[PBEsol+D3(BJ)] As8Ba7Ge4Sr [P1, #1]: enthalpy of formation = -0.93 eV atom⁻¹
[SevenNet-l3i5 (machine-learned potential)] N4Ti3V [Pm-3m, #221]: enthalpy of formation = -1.55 eV atom⁻¹